Calculated properties

Ge1 Ir1 P1 (Pmn21) was studied in mBJ (remark: doubtful: the gap is so narrow that the bands may be inverted), where its hole effective mass m_h* harmonically averaged over directions equals 0.183 m0. Within r2SCAN, N2 Sn1 Sr1 (I-42d) is found to have a hole effective mass m_h* harmonically averaged over directions of 0.739 m0. A two-dimensional crystal of Al1 Ga1 S1 Se1 (2L, θ = 180°, Se atop Se) was studied in r2SCAN-L (remark: doubtful), where its EA equals 3.29 eV. A sheet of CrSCl (two layers, parallel, Cl over Cl) was studied in HISS (remark: doubtful), where its ionization energy equals 8.50 eV.